DFT results

When a cubic PbTe(100) slab (space group Fm3̄m) (16.3 Å slab model cleaved across an interlayer gap of 3.27 Å, relaxed with (1×1) periodicity, each face ending in Pb and Te atoms) is calculated with r2SCAN (remark: may be a surface state), the depth of the highest filled level below the vacuum level is 4.76 eV.